Simulation summary

a Si vacancy near the interface of SiO2 on the polar faces of 4H-SiC (model 4), 6.4 Å into the 4H-SiC from interface 2, the C face, (000-1), of 4H-SiC against SiO2, at a site bonded to 4 C by HISS (remark: one site in one model; the defect moves or rebonds away from this site; a broken-symmetry spin state; the same calculation in HSE06 missed its lab check) → (+1/0) charge transition level above the VBM of 4H-SiC 2.30 eV, (0/-1) charge transition level above the VBM of 4H-SiC 2.10 eV